First-principles data

detailed balance with unit sticking on optB88-vdW//rev-vdW-DF2 run on Al(CH3CH(CH2)CH3)2I adsorbed on Al-terminated θ-CuAl2(001) (remark: the same calculation in rev-vdW-DF2 missed its lab check on binding energies) finished: log10 of the desorption rate constant in s⁻¹ at 200 °C = -0.6, log10 of the desorption rate constant in s⁻¹ at 300 °C = 2.7, log10 of the desorption rate constant in s⁻¹ at 400 °C = 4.9
PBEsol ΔSCF on r2SCAN geometries run on InGaZnO4 in P2/m, Mg on Zn's site next to interstitial H, Ga and Zn ordered in rows, charge +1, atom: Zn with 5 O at 1.93 to 2.26 Å, 2.2 Å from the defect (remark: such values missed their lab check, which had only other elements) finished: Zn 2p core-electron binding energy shift (ΔCEBE) relative to the pristine lattice = 0.66 eV
r2SCAN-D4//ωB97X-D3(BJ) run on gas-phase dissociation Mo(NtBu)2F2 → Mo(NtBu)2F + F (remark: not checked against measurements) finished: BDE at 0 K = 5.60 eV
optB88-vdW//r2SCAN+rVV10 run on amorphous HfO2 surface with 6.7 F atoms per nm², inhibitor layer of butanethiol (bound by BuSH + F* → C4H9S* + HF), 1.19 nm² surface unit cell (remark: r2SCAN+rVV10 missed its lab check on layers' densities and losses; one patch of a glass that a learned potential made; sensitive to the site; the slab has a lower form; this layer may not form) finished: incremental reaction energy per molecule from 0 to 0.8 molecules per nm² = -0.01 eV, incremental reaction energy per molecule from 0.8 to 1.7 molecules per nm² = 0.18 eV, incremental reaction energy per molecule from 1.7 to 2.5 molecules per nm² = 0.05 eV, incremental reaction energy per molecule from 2.5 to 3.3 molecules per nm² = 0.53 eV
optB88-vdW//r2SCAN+rVV10 run on bare (0001) face of ruthenium, reaction MoO2Cl2 → MoO2Cl* + Cl* at a full inhibitor layer of butylphosphonic acid (bound by BuPO3H2 → PC4H10O3* + ½ H2; 5.7 per nm²), 1.57 nm² surface unit cell (remark: not checked against measurements; includes a rearrangement of the surface; the inhibitors move aside, over an unknown barrier; the reference layer relaxed to a lower form) finished: reaction energy before product desorption, relative to the separated reactants = -0.38 eV
r2SCAN+rVV10 run on dehydrated surface of amorphous SiO2 bearing strained, exposed Si centers and 1.4 free OH groups per square nanometer, reaction O-H* + SiMe3(NMe2) → O-SiMe3* + HNMe2 (SiMe3(NMe2) = (dimethylamino)trimethylsilane), 1.45 nm² surface unit cell (remark: one patch of a glass that a learned potential made; the slab has a lower form) finished: H–N separation at the saddle point for the bond that forms = 1.03 Å, Si–O separation at the saddle point for the bond that forms = 2.29 Å, O–H separation at the saddle point for the bond that breaks = 1.87 Å, lower bound on ν_imag of the transition state = 81 cm^-1
r2SCAN run on interstitial O in amorphous In-Ga-Zn oxide (In:Ga:Zn = 5:1:6), at a site where it rests at charge 0 as a peroxide ion, with O bonded to In at 2.24 Å, In at 2.31 Å, Zn at 2.42 Å, and O bonded to In at 2.20 Å, In at 2.31 Å, In at 2.35 Å (remark: a learned potential made the glass; not checked against measurements, and a related check on crystals missed; the RPA puts such levels lower in energy; one site in one model) finished: E_CBM - E(0/−2) = 0.53 eV
r2SCAN run on amorphous In-Ga mixed oxide with a molar In-to-Ga ratio of 1:2, O atom (neighbours Ga at 1.91 Å (which has 4 O), Ga at 1.91 Å (4 O), Ga at 1.94 Å (5 O); 2.4 Å from the defect) at an O vacancy holding two H (charge +1; as two H on metals; the missing O was bonded to 1 In and 2 Ga; nearest metals Ga at 1.8 Å, In at 2.4 Å, In at 3.1 Å, Ga at 3.3 Å and Ga at 3.4 Å) (remark: a learned potential made the glass; this form is never the stable one in HSE06) finished: local s spin magnetization inside the PAW sphere = 0.003 electrons, on-site p spin magnetisation within the PAW radius = 0.031 electrons
HSE06 on r2SCAN geometries run on a-InGaZnO (In:Ga:Zn = 1:1:4), Ga atom (neighbours O at 1.82, 1.89, 1.89, 2.04 and 2.09 Å; nearest metal Zn at 2.84 Å; 2.35 Å from the defect) at interstitial H (charge 0; as H on metal; nearest metals Zn at 1.8 Å, Zn at 2.1 Å, Ga at 2.4 Å, Zn at 2.4 Å and Zn at 2.9 Å) (remark: a learned potential made the glass; this method's Ga and In couplings were 30 to 70% too small in two measured radicals; the isotropic part lacks core polarization; this form is never the stable one in HSE06) finished: a_iso for ⁶⁹Ga = -55.1 MHz, ⁶⁹Ga hyperfine tensor principal component with the smallest absolute value = -53.9 MHz, intermediate-magnitude principal value of the ⁶⁹Ga hyperfine tensor = -54.6 MHz, largest-magnitude ⁶⁹Ga A-tensor principal component = -56.8 MHz
HISS run on H interstitial in 3:2:1 (In:Ga:Zn) amorphous In-Ga-Zn oxide, N = 174 atoms, sample 5, E_F − E_CBM = 0, with respect to ½H2 (remark: a learned potential made the glass; not checked against measurements) finished: min. E_f over sites (charge state +1) = -0.55 eV, defect formation energy at the lowest-energy site (q = -1, only the hydride counted for q = -1) = 0.53 eV
r2SCAN with semicore states run on amorphous In-Zn mixed oxide with a molar In-to-Zn ratio of 1:1, O atom (bonded to 2 In and 2 Zn at 2.01 to 2.31 Å), pristine structure from quench run 2 (remark: such values missed their lab check; a learned potential made the glass) finished: C_Q(¹⁷O) = 2.99 MHz
B2GP-PLYP-D3(BJ)//ωB97X-D3(BJ) run on reaction PO(OH)2(g) + e⁻ → P(OH)2⁺(g) + O(g) + 2e⁻ (remark: not checked against measurements) finished: thermodynamic threshold energy at 0 K = 12.47 eV
r2SCAN+rVV10 run on wurtzite GaN(0001) film sandwiched between Ti-terminated TiC(111) electrodes under short-circuit conditions, abrupt monodomain MFM stack, film of 8 cation layers, rs-TiC strained to its lattice, layers numbered from tail to head of P (remark: not checked against measurements) finished: mean net Bader charge on the cations of cation layer 7 = 1.26 e, mean net Bader charge on the cations of cation layer 8 = 0.88 e
RPBE//r2SCAN+rVV10 run on bare Mo(110), reaction H2O → OH* + H* (dissociative adsorption), 1.12 nm² cell (remark: not checked against measurements) finished: energy of adsorption before reaction, with negative values for bound states = -0.29 eV, reaction energy relative to the separated reactants = -1.43 eV
DD-PBE0 on HSE06 geometries run on sapphire (aluminum(III) oxide), C dopant on an O site, charge +1, spin 1/2, about C1 symmetry, nucleus: C with 1 O at 1.56 Å and 3 Al at 1.94 to 2.06 Å, part of the defect and with the most spin (remark: this charge is never the stable one) finished: isotropic HFCC for ¹³C = 61.2 MHz, dipolar ¹³C hyperfine coupling constant T (A∥ = a_iso + 2T) = 70.5 MHz, N↑ − N↓ in the atom's Voronoi cell = 0.691 electrons
transition-state theory on RPBE//r2SCAN+rVV10 run on Si2N2O (amorphous, surface groups per nm²: 1.7 NH2, 3.4 OH, 3.4 NH), etch step (*NH)2(*O)Si(OH) + HF(g) → (*NH)(*O)SiF(OH) + *NH2 (HF breaking the Si-N back bond, with a neighbouring group of the surface as the proton's relay), at the silicon atom that originally has 1.62 and 1.66 Å Si-O bonds and 1.70 and 1.73 Å Si-N bonds, losing the 1.70 Å bond, 1.18 nm² per cell (remark: r2SCAN+rVV10 missed its lab check on barriers; a higher saddle may lie on the way; its edge-sharing tetrahedra may be unusually reactive; one patch of a glass that a learned potential made; one site of one small amorphous model; the surface is metastable, as it has a lower form) finished: log10 reaction rate (s⁻¹ per free site, from gas, 1 Torr, 250 °C) = -7.9, log10 reaction rate (s⁻¹ per free site, from gas, 1 Torr, 600 °C) = -3.8, base-10 logarithm of the first-order rate constant in s⁻¹ for reaction of the adsorbed reactant at 25 °C = -11.9, base-10 logarithm of the first-order rate constant in s⁻¹ for reaction of the adsorbed reactant at 250 °C = -1.4, base-10 logarithm of the first-order rate constant in s⁻¹ for reaction of the adsorbed reactant at 600 °C = 4.1
PBE0-D3(BJ)//ωB97X-D3(BJ) run on reactant-side complex (gas-phase oxidative addition, NiCl2 + SiH4 → NiH(SiH3)Cl2), 2S+1 = 3 (remark: not checked against measurements) finished: H(298 K) − ΣH(free reactants, 298 K) = -30.1 kJ/mol
unimolecular rate theory on ωB97M-V//PBE0-D3(BJ) run on gaseous Al(N(CH3)2)2(CH3O), 10 Pa partial pressure, N2 buffer gas at 100 Pa (remark: this method missed its lab check on main-group rates) finished: log10 of the total unimolecular decomposition rate constant in s⁻¹ at 100 °C, one-step channels = -12.1, log10 of the total unimolecular decomposition rate constant in s⁻¹ at 200 °C, one-step channels = -6.8, log10 of the total unimolecular decomposition rate constant in s⁻¹ at 300 °C, one-step channels = -3.3, log10 of the total unimolecular decomposition rate constant in s⁻¹ at 400 °C, one-step channels = -0.9, decomposition temperature at a total one-step unimolecular rate of 0.01 s⁻¹ = 350 °C
r2SCAN run on AlPt in P2_13, no. 198, Pt vacancy defect finished: relaxation volume in a 128-site supercell = -4.2 Å3
BEEF-vdW on rescaled rev-vdW-DF2 geometries run on single Ge-for-Ta substitution in the uppermost atomic plane of Ta(110) (remark: the same calculation in rev-vdW-DF2 missed its lab check on pure metals) finished: formation energy of substitutional Ge on the Ta site (referenced to the elemental solids) = -1.20 eV, energy of segregation from the corresponding site 4.6 Å deep to this site (negative if favorable) = -0.95 eV
ωB97M-V//ωB97X-D3(BJ) run on gaseous FeCpEt(CO), name: carbonyl(cyclopentadienyl)(ethyl)iron (remark: a ground state's spin is unsure) finished: ground state multiplicity M = 1
r2SCAN run on InGaZnO4 (space group R3m) with 6.25% Ge substitution on the Ga sublattice (7.7×10²⁰ cm⁻³), crystal with separate Ga and Zn layers, periodically repeated neutral dopants, lattice parameters fixed at the undoped r2SCAN values (remark: not checked against measurements) finished: mean Δa/a_0 (free cell) = 0.095 %, eigenstrain along the c axis = -0.015 %, relative change in lattice parameter perpendicular to c at zero stress = 0.150 %, linear lattice strain per unit dopant concentration = 1.24 Å3, computed shift in band-gap energy when only the dopants' lattice strain is included = -0.008 eV
r2SCAN run on WO3 (tungstia) in P2_1/c, no. 14, Ta dopant on a W site (remark: this charge state isn't settled) finished: distance between Ta and its nearest neighbor O in the +2 charge state = 1.84 Å, tantalum displacement from the lattice site in the +2 charge state = 0.56 Å, distance between Ta and its nearest neighbor O in the -1 charge state = 1.83 Å, tantalum displacement from the lattice site in the -1 charge state = 0.03 Å
PBE0-D3(BJ)//ωB97X-D3(BJ) run on gas-phase ion-pair formation e⁻ + Rh(acac)(cod) → Rh(cod)⁺ + acac⁻ + e⁻, acac: acetylacetonato, cod: 1,5-cyclooctadiene (remark: not checked against measurements) finished: thermodynamic threshold energy at 0 K = 7.45 eV
transition-state theory on r2SCAN+rVV10 run on bare (110) face of tungsten, reaction MoCl5 → MoCl4* + Cl* at a full inhibitor layer of pyridine (bound by pyridine → C5H4N* + ½ H2; 4.7 per nm²), 1.48 nm² supercell, gas pressure 10 Pa (remark: not checked against measurements; each molecule is taken to wait as the bound ion; from a constrained structure, not a true saddle; the adsorbed precursor is ionized, so this holds only at about one per cell; the inhibitors move aside, over an unknown barrier; the product can fall back, so it assumes a further step that takes 1 s; the top may be a constrained point on the way into the layer; with estimated vibrations) finished: base-10 logarithm of the per-site net rate in s⁻¹ at 250 °C, assuming no competing reactions = -4.7, base-10 logarithm of the per-site net rate in s⁻¹ at 400 °C, assuming no competing reactions = -3.9, base-10 logarithm of the per-site net rate in s⁻¹ at 550 °C, assuming no competing reactions = -3.5
B2GP-PLYP-D3(BJ)//ωB97X-D3(BJ) run on gaseous RuOI, name: iodooxoruthenium (remark: not checked against measurements; a ground state's spin is unsure) finished: adiabatic IP = 8.78 eV, electron affinity (adiabatic) = 2.45 eV
HSE06 on r2SCAN+rVV10 geometries run on wurtzite-structure GaN with an overall cation-site Sc fraction of 16.7% and the dopants placed only in every other basal plane, unstressed, Ga40Sc8N48 simulation cell, polarization switching of 48 f.u. along the lowest unconstrained path identified finished: computed bandgap energy (at the transition state) = 3.17 eV
HSE06+D3(BJ)//r2SCAN+rVV10 run on 4-atom silver nucleus on the clean GaN(10-10) surface, most stable cluster geometry obtained, surface reaction not included (remark: the same calculation in r2SCAN+rVV10 missed its lab check) finished: energy gain per atom on clustering of isolated adatoms (positive if clustering is favorable) = 0.66 eV, energy released per atom on forming the adsorbed cluster from free gas-phase atoms (positive if exothermic) = 2.18 eV, energy to split into supported clusters of 2 and 2 atoms = 0.52 eV
rev-vdW-DF2 on r2SCAN+rVV10 geometries run on one Sn atom on free-standing monolayer h-BN with a four-atom hole (one B and its three neighbours) (remark: not checked against measurements; a trap on the path costs more to leave; assumes that the spin changes freely) finished: barrier to cross the sheet from its landing position = 1.46 eV
r2SCAN run on HfSi2 (hafnium disilicide) in Cmcm, no. 63, Si vacancy defect, Si site, Wyckoff 4c, nearest neighbor Si, d_NN = 2.39 Å finished: relaxation volume in a 216-site supercell = -4.9 Å3, d_min(vacancy–Si) = 2.06 Å
HSE06 run on 3C-carborundum in F-43m, no. 216, Sr dopant on a C site finished: distance between Sr and its nearest neighbor Si in the +1 charge state = 2.50 Å, strontium displacement from the lattice site in the +1 charge state = 0.86 Å
HSE06 (relaxed in HSE06) run on O interstitial in 2:1:2 (In:Ga:Zn) amorphous In-Ga-Zn oxide, at a site where it rests at charge 0 as a peroxide ion, with O bonded to Ga at 1.93 Å, In at 2.32 Å, In at 2.50 Å, and O bonded to Ga at 1.99 Å, Zn at 2.05 Å (remark: a learned potential made the glass; not checked against measurements, and a related check on crystals missed; the RPA puts such levels lower in energy; one site in one model; includes a lasting rearrangement of the glass) finished: E_CBM - E(0/−2) = 0.71 eV